Calculated properties

We ran PBEsol on a neutral Ni antisite on the Ga site in tetragonal nickel gallium arsenide (Ni9Ga2As) (P4/mmm, no. 123) (supercell of 48 atoms) and found that its density of states within about 0.4 eV of the Fermi level is 0.979 states/eV per atom, its spin polarisation near the Fermi level is -20.86 %, its net spin moment of the cell is 6.718 μB and its largest spin moment on one atom is 0.758 μB.
We ran r2SCAN on Cr3C2 (R-3c) and found that its density of states within about 0.4 eV of the Fermi level is 1.035 states/eV per atom.
We ran rev-vdW-DF2 on a neutral vacant La site (3-fold site) in tetragonal Ge5La8Sb (I-4, no. 82) (supercell of 28 atoms) (remark: doubtful) and found that its density of states within about 0.4 eV of the Fermi level is 0.637 states/eV per atom.
We ran r2SCAN+rVV10 on Cl substituting for O in PtCoO2 (R-3m) (1 in 14) and found that its density of states within about 0.4 eV of the Fermi level is 0.392 states/eV per atom.
We ran r2SCAN on a neutral La vacancy in MgLa3O (Pm-3m) (40-atom cell) and found that its density of states within about 0.4 eV of the Fermi level is 0.851 states/eV per atom.
When Pd4Al (P213) is calculated with HISS, the density of states within about 0.4 eV of the Fermi level is 0.291 states/eV per atom.
We ran HSE06 on a neutral Co antisite on the Ir site in rhombohedral Ti4Ir2Co intermetallic (R-3m, no. 166) (supercell of 28 atoms) and found that its density of states within about 0.4 eV of the Fermi level is 0.509 states/eV per atom, its spin polarisation near the Fermi level is 20.55 % and its largest spin moment on one atom is 1.830 μB.
When a neutral vacant Bi site (5-fold site) in tetragonal Ba2Bi5Ge (I4mm, no. 107) (supercell of 32 atoms) is calculated with AM05, the density of states within about 0.4 eV of the Fermi level is 0.505 states/eV per atom.
We ran r2SCAN on In4HgSe3 (Pmn21) and found that its density of states within about 0.4 eV of the Fermi level is 0.068 states/eV per atom.
We ran HISS on Hg replacing Al in tetragonal LaZn2Al2 intermetallic (I4/mmm, no. 139) (site fraction 1/10) and found that its density of states within about 0.4 eV of the Fermi level is 0.270 states/eV per atom.
When a neutral La vacancy in LaHfP2 (R-3m) (28-atom cell) is calculated with MS-PBEl, the density of states within about 0.4 eV of the Fermi level is 0.291 states/eV per atom.
When a neutral vacant C site (site 3 of 4) in tetragonal hafnium titanium carbide (Hf5TiC6) (P4/mmm, no. 123) (supercell of 48 atoms) is calculated with r2SCAN, the density of states within about 0.4 eV of the Fermi level is 0.169 states/eV per atom.
We ran EV93 on Sn replacing Ta (site 1 of 2) in tetragonal hafnium tantalum molybdenum carbide (HfTa2MoC4) (I-4m2, no. 119) (10% Sn doping) and found that its density of states within about 0.4 eV of the Fermi level is 0.337 states/eV per atom.
We ran v2-sregTM on Se substituting for S in MgSc3S (Pm-3m) (25% Se) and found that its density of states within about 0.4 eV of the Fermi level is 0.854 states/eV per atom.
We ran HSE06 on Fe substituting for Bi in Bi2O2Te (I4/mmm) (1 in 10) and found that its density of states within about 0.4 eV of the Fermi level is 0.134 states/eV per atom, its spin polarisation near the Fermi level is -0.72 %, its net spin moment of the cell is 3.978 μB and its largest spin moment on one atom is 3.555 μB.
We ran HSE06 on a neutral Ti vacancy (6-fold site) in Ti3C2As (P63/mmc) (48-atom cell) and found that its density of states within about 0.4 eV of the Fermi level is 0.333 states/eV per atom.
When a neutral C vacancy (site 2 of 5) in Zr2Nb2WC5 (Cm) (30-atom cell) is calculated with HSE06, the density of states within about 0.4 eV of the Fermi level is 0.251 states/eV per atom.
When hexagonal Ba3In3Ga2 intermetallic (P63/mmc, no. 194) is calculated with HSE06, the density of states within about 0.4 eV of the Fermi level is 0.416 states/eV per atom.
When Cr replacing Co in cubic CoPt3 intermetallic (Pm-3m, no. 221) (site fraction 1/8) is calculated with LDA, the density of states within about 0.4 eV of the Fermi level is 1.424 states/eV per atom, the spin polarisation near the Fermi level is -33.35 % and the largest spin moment on one atom is 1.991 μB.
When W replacing Hf (14-fold site) in monoclinic hafnium oxide (Hf4O) (C2/c, no. 15) (site fraction 1/24) is calculated with r2SCAN+SOC, the density of states within about 0.4 eV of the Fermi level is 0.563 states/eV per atom.
We ran r2SCAN+SOC on a neutral Zr antisite on the Os site in trigonal zirconium osmium arsenide (ZrOsAs) (P31m, no. 157) (supercell of 27 atoms) and found that its density of states within about 0.4 eV of the Fermi level is 0.453 states/eV per atom.
When Pd replacing Ag (next to 10 Ag and 2 Pt) in tetragonal PtAg8 intermetallic (I4/mmm, no. 139) (site fraction 1/24) is calculated with r2SCAN+SOC, the density of states within about 0.4 eV of the Fermi level is 0.269 states/eV per atom.
We ran PBEsol on VOs (Pm-3m) and found that its density of states within about 0.4 eV of the Fermi level is 1.271 states/eV per atom.
We ran PBEsol on Nb replacing Ti in InNTi2 MAX phase (site fraction 1/16) and found that its density of states within about 0.4 eV of the Fermi level is 0.524 states/eV per atom.